DFT results

Within BEEF-vdW, on RPBE's structures, a Co$_3$Ga$_2$(110) slab [P4/mmm, No. 123] is found to have an O adsorption energy (BEEF-vdW) of -0.10 eV.
FeAlGe2O7 [P-1] was studied in r2SCAN+U, where its bulk modulus B$_0$ equals 228 GPa.
Within r2SCAN+rVV10, CuTi4Se8 [P-3m1] is found to have a crystal density of 5.54 g/cc, an atomisation energy per atom of 4.69 eV atom⁻¹ and a density of states at the Fermi energy of 0.44 per eV per atom.
The (0001) surface of Zr14N15 [P-3m1] was studied in r2SCAN, where its non-dissociative H$_2$O adsorption energy with the r2SCAN functional equals -0.40 eV.